First-principles data

Compound & System & Theory & Remark & ¹⁷O C_Q [MHz] \\
\hline
low-density amorphous InGaZnO$_4$ (5.24 g/cm³) & O atom (bonded to 3 In and 1 Zn at 2.03 to 2.29 Å), pristine structure from quench run 6 & HSE06 on r2SCAN geometries & such values missed their lab check; a learned potential made the glass & -2.89 \\